Computed values

Calculations on the reaction Cu(dmap)2* → Cu(dmap)* + dmap* on Cu(111) (dmap: 1-dimethylamino-2-propoxide) with rev-vdW-DF2 (remark: the saddle has no imaginary mode on a rigid slab) yield a copper-oxygen distance in the activated complex (bond being broken) of 2.57 Å, a net charge on the adsorbate at the saddle point (Bader partitioning) of -0.61 e and a zero-point energy correction to the forward activation energy of 0.00 eV.
With r²SCAN+rVV10, we obtain for Pca2_1 ZrO<sub>2</sub>:(Y,Ti) with 6.25% Y and 3.12% Ti on the cation sublattice and 1.56% charge-compensating V_O on the O sublattice (zero stress, single Zr<sub>29</sub>Y<sub>2</sub>TiO<sub>63</sub> SQS, homogeneous polarization switching via Pbcm, O ions crossing the cation planes) (remark: not checked against measurements) a transition-state energy for polarization switching, relative to the initial polar state of 122.9 meV per formula unit, a ΔE between final and initial polarization states, E<sub>final</sub> − E<sub>initial</sub>, with dopants kept on their original sites of 5.1 meV per formula unit and a P<sub>s</sub> = ΔP/2 along the c axis of 67.1 μC cm⁻².
With r²SCAN ΔSCF on HSE06 geometries, we obtain for a C atom (bonded to 4 Si at 1.75 to 1.93 Å; 1.7 Å from the defect's centre; 2.3 Å into the 4H-SiC from the interface) at a Si dangling bond (backed by three C) (charge +1; 1.1 Å into the 4H-SiC from the interface) in a stack of SiO2 on 4H-SiC(11-20) (remark: atoms' shifts narrowly missed their lab check; one small model of the interface) a C 1s binding energy shift with respect to the same atom without the defect of 1.14 eV.
With r²SCAN on r²SCAN+rVV10 geometries, we obtain for an Al atom (bonded to 2 C and Cl, and to 3 Mo of the surface) of intact adsorbed AlMe2Cl on clean (110) surface of molybdenum (adsorbed at an areal density of 0.89/nm²) (remark: at best metastable, as a reacted form is lower) a ground-state Bader charge of Al of 1.95 e, a Bader charge on core-ionised Al, counting the hole's positive charge of 1.39 e and an increase in the adsorbate's Bader electron population with the core hole (an overestimate of the charge transfer) of 1.19.